First-principles data

optPBE-vdW predicts that tetragonal AlGaBaSe₄ (space group P4/nbm, #125) ((001) plane strained biaxially by +1.5%) has an energy difference ΔE with respect to the unstrained lattice of 2.219 meV/atom and a mean in-plane stress σ_∥ (positive = tensile) of 0.787 GPa. DFT-PBEsol predicts that Li4AgCl5 (space group R3m) (-2% uniaxial strain along [1-100]) has a lowest Γ-point phonon frequency excluding acoustic modes (imaginary reported as negative) of 20.22 1/cm, an average high-frequency dielectric constant of 2.815 and a polarization-averaged long-wavelength refractive index of 1.678. DFT-r2SCAN gives rhombohedral Cu₂MgS₂ (space group R3̄m, #166) (lattice parameters set to MgCu₂Se₂ values) a computed smallest direct gap of 0.740 eV. PET-MAD-S 1.6 (machine-learned potential) predicts that LiIrS2 (space group P-3m1) (remark: without LO-TO splitting) has an ω_max(Γ) of 353 1/cm. LC-ωPBE gives monoclinic Cd₄K₂RbCsAs₄ (space group C2/m, #12) a computed smallest direct gap of 5.295 eV. PET-OMAD-S+D3(BJ) (machine-learned potential) gives orthorhombic SrSeS (space group Cmcm, #63) a V/N of 24.5 Å³ per atom. N12 predicts that rhombohedral Sn₆Si₃Ge (space group R3m, #160) (under an applied pressure of 6 GPa) has a lowest Γ-point phonon frequency excluding acoustic modes (imaginary reported as negative) of 25.28 1/cm. DFT-HSE06 gives cubic IrRuNb₆ (space group Pm3̄, #200) a density of states within about 0.4 eV of the Fermi energy of 0.412 states/eV per atom. DFT-HSE06 gives cubic AlCoIrZr (space group F4̄3m, #216) a lowest Γ-point phonon frequency excluding acoustic modes (imaginary reported as negative) of 166.4 1/cm. r2SCAN+D3(BJ) predicts that monoclinic Bi₂SrO₄ (space group C2/m, #12) (-1% uniaxial deformation along [001]) has an energy difference ΔE with respect to the unstrained lattice of 0.121 meV/atom and a stress along the uniaxial loading direction (positive for tension) of -0.238 GPa. rVV10 predicts that trigonal SbAs₅P₆ (space group P31m, #157) has a density of states within about 0.4 eV of the Fermi energy of 0.155 states/eV per atom, a Hill shear modulus of 18.31 GPa, a modulus of elasticity (Hill average) of 45.00 GPa, a highest Γ-point phonon frequency of the simulation cell of 385.7 1/cm, a mixing energy relative to AsP and SbP in the P3̄m1 structure of 5.813 meV/atom and a Poisson's ratio ν_H in the Hill approximation of 0.229. optB88-vdW gives fluorite-type Sn₂Pt (space group Fm3̄m, #225) ((111) plane strained biaxially by -1%) a lowest Γ-point phonon frequency excluding acoustic modes (imaginary reported as negative) of 110.1 1/cm. DFT-HSE06 gives orthorhombic ZnSbP (space group I2₁2₁2₁, #24) a computed electronic band gap of 0.30 eV. DFT-r2SCAN predicts that tetragonal MgNiCo₂N (space group P4/mmm, #123) has a V/N of 10.9 Å³ per atom. DFT-r2SCAN gives Zn4SnGeO8 (space group F-43m) an electron band mass of 0.24 mₑ. DFT-r2SCAN gives orthorhombic CuAl₂ (copper dialuminide) (space group Cmmm, #65) an electron-phonon resistivity at 300 K of 5.4 μΩ·cm. As measured, CuAl2 (θ, body-centred tetragonal, I4/mcm) has a resistivity of 7 μΩ cm (293 K). revTPSS predicts that monoclinic AgYSeS (space group Cm, #8) (remark: doubtful: it includes the strain energy of another functional's geometry) has a mixing energy relative to YAgS₂ and YAgSe₂ in the C2/m structure of 7.173 meV/atom. DFT-r2SCAN predicts that tetragonal RuB (ruthenium monoboride) (space group I4₁md, #109) has a phonon-limited in-plane resistivity ρ_ab at 300 K of 26.77 μΩ·cm, an e-ph resistivity at 300 K (I ∥ c) of 34.41 μΩ·cm, an e-ph coupling constant of 0.578 and a mean free path of electrons at 300 K of 4.010 nm. PET-OMat-S (machine-learned potential) predicts that orthorhombic Ta₃ZrGe₂ (space group Fmm2, #42) has a ΔH_f of -0.38 eV/atom. PET-OMAD-S (machine-learned potential) predicts that orthorhombic CuSi₂P₃ (space group Imm2, #44) (remark: without LO-TO splitting) has an ω_max(Γ) of 515 1/cm. SevenNet-l3i5 (machine-learned potential) gives MnAlSi (space group P4/nmm) (remark: doubtful: it relaxed to a cell whose proportions differ from the given one's by over 8%) a V/N of 14.0 Å³ per atom. DFT-PBEsol gives Pd3In (space group Pmm2) (on the lattice of Pd3Ag) an electron-phonon resistivity at 300 K of 7.7 μΩ·cm. OFR2 gives α-MoB2 (space group P6/mmm) a computed electronic band gap of 0.00 eV. As measured, MoB2 (P6/mmm) has a band gap of 0 eV (hexagonal, metallic, no gap). HISS predicts that L12 Ru₃Nb (space group Pm3̄m, #221) has a density of states within about 0.2 eV of the Fermi energy of 0.856 states/eV per atom and an average v_F of 6.237 10⁵ m/s.